Calculated properties

[r2SCAN] Ag1 Ga2 (space group P4/mmm): mean Bader charge (Ag) = -0.28 e, mean Bader charge (Ga) = 0.14 e
[r2SCAN] La1 Mo4 Na5 O16 (space group I4₁/a): electrons per atom (filled shells, O 2p) = 4.8, band centre from the valence band top (filled shells, O 2p) = -1.67 eV